Simulation summary

r2SCAN+rVV10 run on SiO2(101) (α-cristobalite, 4.9 single silanols/nm²), reaction O-W(NtBu)2(NMe2)* + H2O → O-W(NtBu)(NHtBu)(NMe2)(OH)* (addition across a double bond; following O-H* + W(NtBu)2(NMe2)2 → O-W(NtBu)2(NMe2)* + HNMe2; the grafted W is bonded to one O of the surface), 1.63 nm² cell finished: change in the cell's outward dipole (with the products adsorbed, from the surface before the step) = 0.03 e Å